Simulation summary

formula; space group; case; theory; lattice thermal conductivity κ_L of an individual 100 nm crystallite along the a axis [W/mK]; phonon thermal conductivity in the b direction inside one 100 nm grain [W/mK]; lattice thermal conductivity along the c axis within a single 100 nm grain [W/mK]
manganese aluminum germanide; Pnma; temperature: 300 K; DFT (r2SCAN); 2.7; 3.3; 2.9
β-MgCl2; P-3m1; at 300 K; r2SCAN+rVV10; 8.2; 8.2; 0.91